First-principles data

compound  symmetry  system  theory  G₀W₀ ionisation potential (IP) [eV]  G0W0 electron affinity [eV]
rhombohedral NaSbBr6(0001) surface  R-3, no. 148  -  band alignment in G0W0 (on r²SCAN's bands)  8.82  6.03
monoclinic cesium rubidium oxide (CsRbO)  P21/m, no. 11  (10-1) face  band alignment in G0W0 (on r²SCAN's bands)  2.62  -0.40